Simulation summary

Crystal  Space group  System  Functional  Remark  Result
(101) surface of α-cristobalite SiO2 bearing 2.4 trimethylsiloxy and 2.4 OH groups per square nanometer  -  surface O atom (bonded to H and Si, and to Ta of the adsorbate; 3.3 Å below the adsorbate-free surface's top heavy atom) beside intact adsorbed TaCl5, adsorbed at an areal density of 0.61/nm²  HSE06 ΔSCF on r2SCAN+rVV10 geometries  its lab check passed, but had no case like this; one of several forms of this termination  O 1s binding energy (referenced to the vacuum level of the adsorbate-free surface, calibrated to one measured line) 538.82 eV; O 1s binding energy shift relative to the substrate peak 1.59 eV
Ca single atom on pristine 1H-phase WSe2 monolayer, free-standing  -  -  RPBE on r2SCAN+rVV10 geometries  not checked against measurements  cross-layer diffusion barrier starting at the landing site 4.65 eV
reaction Rh(cod)(Cp)* → Rh(Cp)* + cod* on Rh(211)  -  cod: 1,5-cyclooctadiene  RPBE//rev-vdW-DF2  DFT didn't follow the whole path; the reactant is unbound in this method, so this means little  activation barrier relative to the adsorbed reactant 0.21 eV
CH3N(C)CH2CCH adsorbed on Ni(111)  -  -  rev-vdW-DF2  this method missed its lab check  ΔE_form with CH4, NH3 and H2 gases as the energy reference 4.77 eV
cyclo-[CCCHCHCH] on Si-terminated TaSi2(10-12)  -  -  rev-vdW-DF2  the surface itself rearranges  net Bader charge of the adsorbate -1.84 e; work-function difference between the surface with and without the adsorbate, one adsorbate per 1.53 nm² -0.44 eV; highest harmonic wavenumber of the adsorbate 3126 1/cm
cubic silicon  Fd-3m  Al on Si's site at the 90° Shockley partial, Burgers vector 1/6⟨112⟩, line along ⟨110⟩, glide plane (111), core structure: glide set, with the double-period reconstruction, one defect per 15.4 Å of line  HSE06 on r2SCAN geometries  the same calculation in r2SCAN missed its lab check  segregation energy to the dislocation with E_F at VBM + 0.09 eV, sign chosen so that positive means attraction 0.51 eV; segregation energy to the dislocation with E_F at VBM + 0.97 eV, sign chosen so that positive means attraction 0.51 eV
an O vacancy in amorphous In-Ga oxide (In:Ga = 1:5)  -  180-atom sample no. 1, Fermi level at the conduction band minimum, against ½O2  HSE06 hybrid DFT  a learned potential made the glass; not checked against measurements  formation energy of the most stable site plus percolation barrier for migration, charge +2 4.53 eV
the gas-phase ion-pair formation e⁻ + MoF2(OH) → MoF(OH)⁺ + F⁻ + e⁻  -  -  B2GP-PLYP-D3(BJ)//ωB97X-D3(BJ)  not checked against measurements  E_th (thermochemical, 0 K) 9.94 eV
free-standing (011) slab of polar orthorhombic (Pca21) ZrO2 with 8 cation layers  -  polar axis c, with 1 × (O added as a peroxide) on each face per 38 Å² cell, faces named by its polarization as cut  r2SCAN+rVV10  not checked against measurements; the film left that phase as it relaxed, and what it became depends on the search  ECoN in cation layer 1 (numbered from the positive face of the polarization) 5.8; ECoN in cation layer 2 (numbered from the positive face of the polarization) 6.9; ECoN in cation layer 3 (numbered from the positive face of the polarization) 6.2; ECoN in cation layer 4 (numbered from the positive face of the polarization) 6.4; ECoN in cation layer 5 (numbered from the positive face of the polarization) 6.4; ECoN in cation layer 6 (numbered from the positive face of the polarization) 6.2
single Al atom on unsupported pristine trigonal-prismatic (1H) monolayer MoS2 at 6% equibiaxial tensile strain  -  -  RPBE on r2SCAN+rVV10 geometries  the same calculation in r2SCAN+rVV10 missed its lab check  E_bind at the most favourable binding site, free-atom reference, positive when bound 1.82 eV; E_TS (through-sheet penetration, free atom = 0) -0.08 eV
nitrogen incorporated in place of oxygen in an amorphous oxide of In, Ga and Zn in the atomic ratio 2:1:2  -  O site, defect-free cell: d(O–Zn) = 1.88 Å, d(O–Ga) = 2.07 Å, d(O–In) = 2.16, 2.34 Å  HISS  a learned potential made the glass; not checked against measurements, and a related check on crystals missed; a single hole may be bound too weakly; one site in one model  charge-state transition level (0/+) under the CBM 1.18 eV; charge-state transition level (-/0) under the CBM 1.00 eV; charge-state transition level (0/+) referenced to the VBM 1.97 eV; charge-state transition level (-/0) referenced to the VBM 2.15 eV
initially bare anatase TiO2(101), after replacing 5.2 O per nm² by 2 F each  -  reaction O(surface) + F2(g) → 2 F(surface) + 1/2 O2(g), 1.16 nm² cell  rev-vdW-DF2//r2SCAN+rVV10  not checked against measurements  mean ΔE_rxn from zero up to this coverage -4.30 eV
NH2/NH-terminated amorphous Si3N4 (4.3 NH2/nm², 4.3 NH/nm²)  -  reaction N-H* + Ru(EtCp)2 → N-Ru(EtCp)* + EtCpH (Ru(EtCp)2 = bis(ethylcyclopentadienyl)ruthenium) at a full inhibitor layer of 2,2,6,6-tetramethyl-3,5-heptanedione (enol) (bound by Hthd + NH2* → C11H19O2* + NH3; 1.7 per nm²), less one molecule per cell,, 1.16 nm² supercell, gas pressure 10 Pa  transition-state theory on optB88-vdW//r2SCAN+rVV10  not checked against measurements; crowded by its periodic images; its edge-sharing tetrahedra may be unusually reactive; one patch of a glass that a learned potential made; the product can fall back, so it assumes a further step that takes 1 s; the reference layer relaxed to a lower form; the slab has a lower form; with estimated vibrations  log10(r_net / s⁻¹) per site at 150 °C, competing reactions neglected -20.4; log10(r_net / s⁻¹) per site at 250 °C, competing reactions neglected -16.9; log10(r_net / s⁻¹) per site at 350 °C, competing reactions neglected -13.6
gas-phase Si(GeH3)F3 fragmentation yielding SiF3 and GeH3  -  -  PBE0-D3(BJ)//ωB97X-D3(BJ)  not checked against measurements  bond dissociation energy D_0 3.31 eV
detachment of the N,N'-dimethylacetamidinate ligand from Al(Me-amd)Cl* to form AlCl* + Me-amd* on Al3Sc(111) with a mixed Al–Sc top layer  -  Me-amd: N,N'-dimethylacetamidinate  rev-vdW-DF2  this method puts whole depositions too far uphill  reaction energy with each species adsorbed separately 0.18 eV
gaseous GeCp2⁻  -  doublet, rearranged, anion of: bis(cyclopentadienyl)germanium  ωB97X-D3(BJ)  -  charge on the Ge atom from Hirshfeld population analysis (HPA) -0.06 e; Hirshfeld spin population on the Ge atom 0.77
Ni(acac)2 adsorbed on Ni/Si-terminated NiSi(111) precovered with 2.6 Si per nm²  -  1.54 nm² cell, acac: acetylacetonate  rev-vdW-DF2  -  net Bader charge of the adsorbate -2.14 e; adsorption-induced work function shift Δφ -1.27 eV; highest harmonic wavenumber of the adsorbate 3096 1/cm
a-InGaZnO4 cooled at a rate of 270 × 10¹² K/s  -  Zn atom (bonded to 4 O at 1.95 to 2.04 Å), pristine, quenched model 1  r2SCAN with semicore states  such values missed their lab check; a learned potential made the glass  C_Q (e²qQ/h) of ⁶⁷Zn 12.2 MHz
the reaction 3 NiCp(NO)(g) + SiCl4(g) + 7/2 H2(g) → Ni3Si(s) + 3 CpH(g) + 3 NO(g) + 4 HCl(g)  -  -  ωB97M-V with measured sublimation enthalpies and rev-vdW-DF2's formation energy of the solid  this method missed its lab check  enthalpy of reaction at 298 K -0.48 eV
clean (111) surface of copper  -  C atom (bonded to 2 H and 2 C) of intact adsorbed EtCOOH, adsorbed at an areal density of 1.14/nm²  r2SCAN on r2SCAN+rVV10 geometries  the hole is probably overscreened in this small cell; a charge-transfer final state, so the main line may lie higher  Bader charge on C in the core-hole state, including the charge of the hole -1.07 e; core-hole-induced increase in the adsorbate's Bader electron count (overestimates CT) 0.52
MgO  Fm-3m  Rh on Mg's site, charge +1, no free-carrier scattering, 1e20 defects/cm³  r2SCAN + T-matrix and Boltzmann transport  this method missed its lab check on dopants that give free carriers; the defect's scattering is probably a little low  avg. phonon-defect scattering rate (ΔIFC only, f = 2 THz) 0.080 ns⁻¹; avg. phonon-defect scattering rate (ΔIFC only, f = 3 THz) 0.33 ns⁻¹; avg. phonon-defect scattering rate (ΔIFC only, f = 4 THz) 0.94 ns⁻¹; avg. phonon-defect scattering rate (ΔIFC only, f = 6 THz) 4.7 ns⁻¹; avg. phonon-defect scattering rate (ΔIFC only, f = 8 THz) 19 ns⁻¹; avg. phonon-defect scattering rate (ΔIFC only, f = 12 THz) 99 ns⁻¹
otherwise hydrogen-terminated 4H-SiC(0001) surface  -  reaction CH3* + H* → CH2* + H2(g) (elimination from an adsorbed fragment; the group's H leaves with the other site's H, and its C atom bonds to that site) at two neighbouring top atoms (Si-CH3 and Si-H), lateral cell size 0.98 nm²  r2SCAN+rVV10  not checked against measurements  activation energy E_a 3.83 eV; reverse energy barrier from the product state before desorption 1.16 eV
S-decorated O vacancy near the interface of amorphous Al2O3 on amorphous In3GaZn2O8  -  0.4 Å into the a-In3GaZn2O8 from interface 1  HSE06 hybrid DFT  one site in one model; a lower structure may be missing; not checked against measurements  binding energy of S relative to a free S atom (positive if bound), Fermi level at the CBM of amorphous In3GaZn2O8 2.58 eV
bare TiN(100) versus amorphous SiO2 with 4.1 OH per nm²  -  initial uptake of HfCl4 after the inhibitor 3-hexyne (100 Pa; a layer with a one-molecule gap in each cell wherever it stays), precursor at 10 Pa  transition-state theory on optB88-vdW//r2SCAN+rVV10 (no better than guessing on published processes)  r2SCAN+rVV10 missed its lab check on sticking probabilities; first steps on ideal surfaces, not a film's selectivity; one patch of a glass that a learned potential made; the limits are for a further step that takes 1 s or no time; the slab has a lower form; this approach missed its lab check on selectivity; uptake on TiN(100) may be too high  lower bound on log₁₀(r_TiN(100)/r_SiO2) at 250 °C -8.3; lower bound on log₁₀(r_TiN(100)/r_SiO2) at 350 °C -9.6; upper limit of log10 of the uptake rate on TiN(100) over that on SiO2 at 250 °C 0.0; upper limit of log10 of the uptake rate on TiN(100) over that on SiO2 at 350 °C 0.1